Computed values

formula & space group & functional & result \\
\hline
ErNiB4 & I4/mmm, tetragonal & r2SCAN & principal component of the electric field gradient at the nickel site -3.44 ×10²¹ V/m²; EFG asymmetry parameter η at the Ni site 0.74; absolute value of the nuclear quadrupole coupling constant of nickel 13.5 MHz; frequency of the uppermost Ni NQR line 7.34 MHz \\
Zr2TiNbN & P4/mmm & r2SCAN & formation energy per atom -0.8 eV/atom \\
Ag7Zn3Ga2 & Fmmm, orthorhombic & r2SCAN & formation energy per atom 0.0 eV/atom \\
BaCuGaF6 & C2, monoclinic & r2SCAN & Ba 5p PDOS per atom integrated over occupied states 5.9; mean energy of the filled barium 5p states measured from the valence band edge -13.04 eV; Cu 3d PDOS per atom integrated over occupied states 9.8; mean energy of the filled copper 3d states measured from the valence band edge -0.58 eV; Ga 4s PDOS per atom integrated over occupied states 0.4; mean energy of the filled gallium 4s states measured from the valence band edge -9.18 eV \\